Calculated properties

rhodium telluride (RhTe2) (Pnma, #62) / r2SCAN / calculated density: 8.16 g/cm³ / formation energy with respect to competing phases: 25 meV/atom / E_coh per atom: 3.77 eV per atom / electronic DOS g(EF): 0.41 per eV per atom; vs measured: RhTe2 (pyrite, Pa-3): density 8.84 g/cm³ (polycrystal)
potassium iron selenide (KFeSe2) (C2/c, #15) / r²SCANh / energy gap at the r²SCANh level: 1.90 eV / minimum direct gap minus fundamental gap from r2SCANh: 0.16 eV
intermetallic LiNi4Sn5 (P-6m2, #187) / r2SCAN / atomic volume: 17.9 Å3/atom
NaLuW2O8 (I-4) / r2SCAN / E_f: -2.71 eV per atom
hafnium tantalum oxide (HfTa10O25) (P-4m2, #115) / r2SCAN / E_f: -3.01 eV per atom
Pd5TlP3 (Cmcm) / r2SCAN / calculated density: 8.92 g/cm³ / formation energy with respect to competing phases: 80 meV/atom / E_coh per atom: 4.01 eV per atom / electronic DOS g(EF): 0.40 per eV per atom
Rb2NaBiF6 (P21/c) / r2SCAN / electronic contribution to the dielectric constant: 2.25 / lowest optical phonon frequency at Γ: 36 cm^-1 / highest zone-centre phonon wavenumber with the longitudinal-optical (LO) correction: 461 cm^-1 / mean polar phonon frequency: 87 cm^-1
lithium magnesium aluminum silicide (Li5MgAlSi) (R3m, #160) / r2SCAN / E_f: -0.16 eV per atom
K2In2SnO6 (C2/m) / AMSET (r²SCAN's bands fitted to HSE06's, with spin-orbit coupling) / AMSET hole drift mobility at T = 300 K: 3 cm²/(V s) / thermoelectric power from AMSET for 10¹⁹ holes/cm³ at 300 K: 496 μV/K / σ (p = 10¹⁹ cm⁻³, 300 K, AMSET): 3 S/cm / hole drift mobility along the second-best axis at T = 300 K from AMSET: 2 cm²/(V s) / AMSET carrier mobility at a p-type doping level of 10¹⁹ cm⁻³ and T = 300 K: 2 cm²/(V s) / inverse hole lifetime due to polar phonons in the impurity-free crystal at 300 K: 176.6 per ps
strontium gallium nitride (SrGaN) (Cmcm, #63) / r2SCAN / atomic volume: 19.5 Å3/atom
ordered TlI0.5Br0.5 (Fm-3m, #225) / r²SCAN+rVV10 / net magnetic moment μ: 0.00 μ_B/atom
zirconium nickel oxide (Zr3NiO) (Cmcm, #63) / r2SCAN / calculated density: 7.21 g/cm³ / formation energy with respect to competing phases: -25 meV/atom / E_coh per atom: 6.31 eV per atom / electronic DOS g(EF): 0.63 per eV per atom
cesium lutetium cadmium telluride (CsLuCdTe3) (Cmcm, #63) / r²SCAN+rVV10 / electron DOS mass: 0.79 m0 / effective electron mass mn* in the direction of lowest mass: 0.19 m0 / largest principal value of the conduction-band effective mass tensor: 4.01 m0 / splitting between the lowest and next conduction bands at the conduction band minimum: 0.45 eV / hole density-of-states effective mass: 0.72 m0 / lowest hole effective mass in any crystal direction: 0.21 m0
barium iridium phosphide (BaIrP) (P2_13, #198) / HSE06 / calculated band-gap energy: 0.00 eV
intermetallic Ti2Cu (I4/mmm, #139) / r2SCAN / ρ(300 K): 26.9 micro-ohm cm
yttrium protactinium iridium germanide (YPaIr2Ge4) (Immm, #71) / r2SCAN / atomic volume: 18.9 Å3/atom
magnesium tin telluride (MgSnTe2) (P4/mmm, #123) / vdW-DF-cx / net magnetic moment μ: 0.00 μ_B/atom
intermetallic LiCa2Ag2 (Immm, #71) / r2SCAN / ρ(300 K): 12.4 micro-ohm cm
NbH2 (P63mc) / PBEsol, quasi-harmonic to first order / PBEsol coefficient of linear thermal expansion (CLTE) at 300 K, averaged over the three axes: 5.3 ppm/K / average linear thermal expansion coefficient from 300 to 1000 K calculated with PBEsol: 8.3 ppm/K / PBEsol Grüneisen parameter γ at 300 K: 1.16
lanthanum nickel nitride (La2NiN) (Cmcm, #63) / r2SCAN / E_f: -0.89 eV per atom
intermetallic Mn2FeNi (P4mm, #99) / r2SCAN / transport spin polarization (negative if minority spins dominate): 0.0 % / ωp,min over all directions: 1.36 eV / largest principal value of the plasma frequency tensor: 3.63 eV / ρλ: 21.8 10⁻¹⁶ Ω m² / resistivity–mean free path product along the most favorable axis: 16.7 10⁻¹⁶ Ω m² / worst-axis ρλ product: 55.1 10⁻¹⁶ Ω m²
intermetallic RhPdBe2 (P4/mmm, #123) / r2SCAN / E_f: -0.67 eV per atom
NiBi2Se (R-3m) / a learned potential, quasi-harmonic to first order, on a structure that the potential relaxed and DFT didn't / direction-averaged linear CTE at 300 K (MLIP): 14.8 ppm/K / average Grüneisen parameter at 300 K from a machine-learning potential: 1.53 / MLIP-predicted isochoric thermal pressure coefficient at 300 K: 2.58 MPa/K / axial thermal expansivity along a at T = 300 K using a machine-learned force field: 13.2 ppm/K / coefficient of thermal expansion in the b direction at 300 K calculated with a machine learning interatomic potential: 13.2 ppm/K / thermal expansion coefficient along the c axis at 300 K from a machine-learned potential: 17.9 ppm/K
sodium lithium yttrium oxide (NaLiY2O4) (C2, #5) / r2SCAN / calculated smallest direct band-gap energy Eg,dir: 5.05 eV